Task: estimate the vdW-DF-cx result for a substitutional Ni impurity at the In site (site 1 of 2) in cubic indium sesquioxide (substitution level 1/16) (remark: doubtful: it includes the strain energy of another functional's geometry).
Answer: substitutional energy 2.96 eV

Q: What does GGA-PBEsol give for B2LaNRh2 (No. 139)?
A: The N(E) within ~0.2 eV of EF is 0.176 states/eV per atom, the Hill shear modulus is 88.95 GPa, the aggregate Young's modulus Y (VRH) is 234.8 GPa, the elastic stiffness coefficient c11 is 311.8 GPa, the elastic stiffness coefficient c12 is 170.2 GPa and the elastic stiffness coefficient c13 is 160.2 GPa.

Task: estimate the SevenNet-l3i5 (machine-learned potential) result for neutral Ga on the Zr site (site 1 of 2) in AuGaN2Zr4 (No. 187) (32 atoms per supercell, pure elements as reference).
Answer: energy of formation 2.53 eV

Q: What does GGA-PBEsol give for Ir3Nb (No. 194)?
A: The compression modulus is 346 GPa.